First-principles data

We ran r2SCAN meta-GGA on Ba$_{2}$KO$_{5}$Pa (Immm) and found that its hole mass (along c) is 1.1 m_e, its hole mass (along b) is 2.1 m_e and its hole mass (along a) is 3.4 m_e.